First-principles data

At the rVV10 level, ordered GaTe₀.₇₅Se₀.₂₅ [Pm] (+1.5% shear deformation between [100] and [010]) shows a lowest optical phonon frequency at Γ (imaginary shown as negative) of 45.21 cm⁻¹. At the PET-OMAD-S (machine-learned potential) level, ordered Cd₀.₈Hg₀.₂S [I-4] shows a lowest optical phonon frequency at Γ (imaginary shown as negative) of 42.15 cm⁻¹, a mean κ_lat (T = 300 K) of 3.241 W/(m·K), a κ_ph(300 K) perpendicular to the c axis of 3.243 W/(m·K), a lattice thermal conductivity in the c direction at 300 K of 3.237 W/(m·K) and an average lattice thermal conductivity of the isotopically pure crystal at 300 K of 3.279 W/(m·K). According to GGA-PBEsol, Sr₂ZnAl₆ [C2/m] has a lowest optical phonon frequency at Γ (imaginary shown as negative) of 87.42 cm⁻¹, a λ of 0.394 and an electronic MFP λ_e (T = 300 K) of 8.510 nm. According to HSE, Al₅N₂P₃ [Imm2] has a lowest optical phonon frequency at Γ (imaginary shown as negative) of 127.3 cm⁻¹. At the HISS level, CaMnF₆ [R-3] (under uniaxial strain of -4.5% in the [0001] direction) shows a lowest optical phonon frequency at Γ (imaginary shown as negative) of 39.11 cm⁻¹. At the HSE level, TiReSn2S8 [C2/m] shows a lowest optical phonon frequency at Γ (imaginary shown as negative) of -115.1 cm⁻¹. At the SG4 level, Ag₂CdGeSeTe₃ [Cm] (under uniaxial strain of +2% in the [100] direction) shows a lowest optical phonon frequency at Γ (imaginary shown as negative) of 23.97 cm⁻¹. At the rVV10 level, SnSTe [P-3m1] shows a lowest optical phonon frequency at Γ (imaginary shown as negative) of 24.81 cm⁻¹. At the r²SCAN level, CdO [I4/m] (+3.6% uniaxial strain along [100], other dimensions held) shows a lowest optical phonon frequency at Γ (imaginary shown as negative) of 45.52 cm⁻¹. According to GGA-PBEsol, ordered MgS₀.₂Se₀.₈ [I4/mmm] has a lowest optical phonon frequency at Γ (imaginary shown as negative) of 63.95 cm⁻¹. At the vdW-DF3-opt2 level, NaCd₂AlS₄ [I-42m] (fixed NaMg₂AlS₄ cell) shows a lowest optical phonon frequency at Γ (imaginary shown as negative) of 54.16 cm⁻¹. At the GGA-PBEsol level, YNi₂Si₂ [I4/mmm] (biaxial ε_∥ = +2%, (110) plane) shows a lowest optical phonon frequency at Γ (imaginary shown as negative) of 130.0 cm⁻¹.